Computed values

- RbNa2SbO4 (I-42m, no. 121), ε_biax = +3% in the (001) plane, all other strains zero: LDA calculated lowest direct band-gap energy E_dir 2.618 eV
- MgCdHg3Se5 (R3m, no. 160): r2SCAN lowest optical-branch frequency at the BZ center (negative for an imaginary mode) 17.53 cm^-1
- BaCa3Se4 (P63/mmc, no. 194): MACE-MPA-0 (machine-learned potential) ΔH_f -2.00 eV per atom
- TaMo2 (P4/nmm, no. 129): PET-MAD-S 1.6 (machine-learned potential) ΔH_f -0.08 eV per atom
- Mn2GeTe4 (I-42m, no. 121): r2SCAN (remark: doubtful: it relaxed to a cell whose proportions differ from the given one's by over 8%; without LO-TO splitting) highest optical phonon frequency at Γ 221 cm^-1
- TiTaPd2Si2 (Amm2, no. 38): r2SCAN DOS within ~0.2 eV of E_F 0.682 states/eV per atom
- TaRhSn (F-43m): PBEsol on HSE06 bands+SOC orientation-averaged electron mobility at room temperature 370.0 cm2/V·s, average in-plane electron mobility at room temperature (strain plane) 370.0 cm2/V·s, out-of-plane electron mobility at room temperature under in-plane strain 370.0 cm2/V·s, isotropically averaged hole mobility (T = 300 K) 38.98 cm2/V·s, mean in-plane hole mobility at room temperature (plane of strain) 38.98 cm2/V·s, out-of-plane hole mobility at room temperature (normal to the strain plane) 38.98 cm2/V·s
- In4BAs4Sb (R3m, no. 160): SevenNet-0 (machine-learned potential) G_Hill 6.43 GPa, VRH Young's modulus 18.43 GPa, elastic modulus C11 50.02 GPa, elastic modulus C12 46.36 GPa, elastic modulus C13 34.43 GPa, elastic modulus C33 85.08 GPa
- Rb2AgRhH6 (P-3m1, no. 164): PET-MAD-S 1.6 (machine-learned potential) bulk modulus K 24 GPa
- AlNi2Cu3 (P6/mmm, no. 191): AM05 atomic volume 12.4 Å^3/atom
- BN (Fmm2), +3% shear strain between [100] and [010]: G0W0+BSE ground-state direct-exciton binding energy 0.713 eV, E_X (lowest bright state) 5.846 eV, n_BSE(589 nm) 2.088; vs experiment: unstrained BN (hexagonal, P63/mmc): exciton binding energy = 150 meV (approximate); unstrained BN (zincblende, F-43m): refractive index = 2.1
- CaMoAsO6 (P312, no. 149), keeping the BaMoAsO6 lattice: r2SCAN mean nearest-neighbour distance 1.984 Å, average distance from the Ca site to its 6 nearest neighbors 2.658 Å